Computed values

At the PBE+D3(BJ) level, P2 Pb1 Sn1 in R3m, rhombohedral shows a lattice parameter a of 4.019 Å, a lattice parameter c of 26.16 Å, a volumetric mass density of 5.280 g/cm^3, an average distance from each atom to its closest neighbor of 2.561 Å, a minimum first-shell distance around P of 2.487 Å and a longest P–neighbour distance in the first coordination sphere of 2.698 Å.